HfF4(100) surface with one added formula unit of HfF4, reaction Hf* + 4 F* + 4 HCOOH(g) → Hf(HCOO)4(g) + 4 HF(g) at the added Hf atom (originally bonded to 6 F), 1.52 nm² cell by RPBE//r²SCAN+rVV10 (remark: r2SCAN+rVV10 missed its lab check on which materials etch) -> overall reaction energy per removed atom 1.59 eV
α-AlF3 (11-20) surface, reaction Al* + 3 F* + 2 NH3(g) → Al vacancy + AlF3(NH3)2(g) at a top Al atom (originally bonded to 5 F), 1.39 nm² cell by HSE06-D3(BJ)//r²SCAN+rVV10 (remark: not checked against measurements) -> overall reaction energy per removed atom 1.19 eV